## TMS-silylated amorphous SiO2 with 2.1 O-SiMe3 and 2.1 OH per nm², reacted MeCHO (turned into C3H7O (with CH3 from the slab, on Si)), adsorption density 0.69 nm⁻²
r²SCAN on r²SCAN+rVV10 geometries results
remark: one small patch, and a learned potential made the glass; the surface is metastable, as it has a lower form; other products may be lower
adsorption-induced vacuum level shift ΔE_vac (relative to the surface without adsorbate): 0.07 eV

## amorphous HfO2 with 6.7 OH groups/nm², intact adsorbed SiMeCl3, adsorption density 0.84 nm⁻²
r²SCAN on r²SCAN+rVV10 geometries results
remark: one small patch, and a learned potential made the glass; at best metastable, as a reacted form is lower; a bond of the surface opens
adsorption-induced vacuum level shift ΔE_vac (relative to the surface without adsorbate): 0.49 eV